Simulation summary

Cu2MgSnS4 [I-4], light: sun, lifetime: 1, gap: HSE06, bands: semilocal by a photovoltaic cell's simulation (drift-diffusion, with HSE06's gap and AMSET on r2SCAN's bands) -> cell efficiency in sunlight 18.4 %, open-circuit voltage in sunlight 0.88 V, short-circuit current per watt in sunlight 262 mA/W, fill factor in sunlight 80 %
AgRuO5P [C2/c] by HSE06+D3 -> volume 11.4 Å³ per atom
CrV2O7 [C2/c] by r2SCAN -> bulk modulus 155 GPa
Sn4Ni4Ta3 [I-42m] by r2SCAN -> bulk modulus 141 GPa
Pb3NbZr8C6(0001) slab [P63/mcm] by r2SCAN -> surface energy 1.57 J/m²
Fe4Sr3O9 [Im-3] by r2SCAN+U -> bulk modulus 85 GPa
anatase TiO2 [I41/amd] by r2SCAN+U -> density 3.86 g/cm³, energy above competing phases -151 meV/atom [measured: density 3.9 g/cm³ (anatase)]
MgRbP [P4/nmm] by r2SCAN -> net magnetic moment 0.00 μB per atom
Hf3V2C2 [I4/mmm], bands: pbesol by PBEsol+Gutzwiller -> mass enhancement by the Gutzwiller approximation 1.10, electronic heat capacity coefficient γ by the Gutzwiller approximation, per formula unit 21.8 mJ/(mol K²), root-mean-square local moment along one axis by the Gutzwiller approximation, on the most magnetic site 1.79 μB
beta-tellurium trioxide by r2SCAN -> shear modulus 116 GPa, Young's modulus 259 GPa
MoSbO5 [C2/c] by r2SCAN+rVV10 -> computed least direct gap 1.69 eV
FeNiFr2O4 [R-3] by r2SCAN+U -> net magnetic moment 0.00 μB per atom